First-principles data

We ran r²SCAN on CaMo2O5 (space group P2_1/m) ((100)-plane biaxial strain: +1.5%) and found that its longest center-to-vertex distance in the Ca coordination polyhedron is 2.439 Å and its strain perpendicular to the (100) plane is -1.590 %.

When InAlP2 (space group P3m1) ((0001)-plane biaxial strain: +1.5%) is calculated with N12, the V/N is 22.7 Å^3/atom.

We ran HSE06 on BaAl2Si2 (space group I4/mmm) and found that its theoretical bandgap energy is 0.00 eV.

When YScGa2N4 (space group P4/mmm) (lattice fixed to that of YScIn2N4) is calculated with revTPSS, the density of states within about 0.2 eV of the Fermi energy is 0.130 states/eV per atom.

Experimentally, AuZn (Pm-3m) has a formation enthalpy of -46.1 kJ/mol (298 K). When B2 AuZn (space group Pm-3m) is calculated with PBEsol, the formation enthalpy is -0.22 eV/atom.

When Pt3Au2 (space group P-3m1) ((11-20) plane strained biaxially by +3%, remaining dimensions unchanged) is calculated with PET-OMAD-S (machine-learned potential), the strain energy Es is 39.45 meV per atom and the direction-averaged in-plane stress σip (positive for tension) is 12.23 GPa.

Experimentally, unstrained Na2ZrO3 (C2/c) has a refractive index of 1.72 (at 589 nm, least principal value). We ran r²SCAN on sodium zirconate (space group C2/c) (lattice fixed to that of Na2TiO3) and found that its softest optical mode frequency at q = 0 (negative if unstable) is 133.3 1/cm, its mean electronic dielectric constant ε∞ is 2.975 and its mean long-wavelength refractive index is 1.725.

We ran rVV10 on SnGeS2 (space group Pm) and found that its V/N is 24.6 Å^3/atom.

When Na3LiH4Te4 (space group P1) is calculated with PBEsol (remark: doubtful), the orientationally averaged effective hole mass (harmonic average) is 0.883 m0.

When Co3AlNi2 (space group P3m1) is calculated with PET-OMat-S (machine-learned potential) (remark: without LO-TO splitting), the ω_max(Γ) is 365 1/cm.

In the lab, CoN (zinc blende, F-43m) at ambient pressure shows a = 4.28 Å. We ran r²SCAN on zinc blende cobalt mononitride (pressurized to 6 GPa) and found that its lattice parameter along the a axis is 4.185 Å, its ρ is 6.611 g/cm3, its average nearest-neighbor distance is 1.812 Å, its distance from nitrogen to the closest atom in its first coordination shell is 1.812 Å, its longest center-to-vertex distance in the N coordination polyhedron is 1.812 Å and its volume change is -2.089 %.

We ran PET-MAD-S 1.6 (machine-learned potential) on CsNaCdS2 (space group P3m1) and found that its G_VRH is 16.24 GPa, its polycrystalline Young's modulus (Hill) is 41.31 GPa, its C11 is 51.49 GPa, its C12 is 25.54 GPa, its C13 is 15.28 GPa and its C33 is 56.48 GPa.

We ran HISS on MgPd5Al4 (space group P4/mmm) and found that its density of states within about 0.2 eV of the Fermi energy is 0.281 states/eV per atom.

When ZrPdCuSn (space group F-43m) is calculated with r²SCAN, the lattice parameter along the a axis is 6.508 Å, the ρ is 9.153 g/cm3 and the average nearest-neighbor distance is 2.818 Å.

We ran r²SCAN50 on BaSr2NiO4 (space group C2/c) and found that its magnetic moment is 0.25 μB per atom.

We ran r²SCAN+SOC on CaZrIr2 (space group P4/mmm) ((001)-plane biaxial strain: -3%) and found that its V/N is 18.2 Å^3/atom.

When HfTi2Li3 (space group P4/mmm) is calculated with r²SCAN, the density of states within about 0.2 eV of the Fermi energy is 0.590 states/eV per atom, the spin polarization near the Fermi level is -4.79 % and the largest local magnetic moment (spin contribution) is 1.045 μ_B.

When Pt3Ag (space group P-6m2) is calculated with RPA@r²SCAN, the formation enthalpy is 0.01 eV/atom.

We ran PBEsol on Sc7InO12 (space group Pm) and found that its conduction-band effective mass is 1.20 m0.

When Ba2CaSrNb2O9 (space group P-3m1) is calculated with r²SCAN+D3(BJ), the max. Γ phonon freq. (computed cell) is 843.2 1/cm.

When Ge4RuP4 (space group P1) ((001)-plane biaxial strain: +1.5%) is calculated with vdW-DF2, the theoretical bandgap energy is 0.95 eV.

We ran HSE06 on HfTi2V6Mn3 (space group Immm) (-3.6% biaxial strain in the (001) plane, other dimensions held) and found that its density of states within about 0.4 eV of the Fermi energy is 0.612 states/eV per atom, its strain energy Es is 54.45 meV per atom and its direction-averaged in-plane stress σip (positive for tension) is -19.48 GPa.

We ran DD-PBE0 on beta-krypton difluoride (space group P4_2/mnm) (pressurized to 1.5 GPa) and found that its theoretical bandgap energy is 6.81 eV.

We ran r²SCAN+rVV10 on alpha-Ti (space group P63/mmc) (+1% uniaxial strain along [11-20], other dimensions held) and found that its density of states within about 0.2 eV of the Fermi energy is 0.933 states/eV per atom, its avg. Fermi velocity vF is 3.122 10⁵ m/s, its strain energy Es is 0.459 meV per atom and its σ (uniaxial, tension positive) is 1.844 GPa.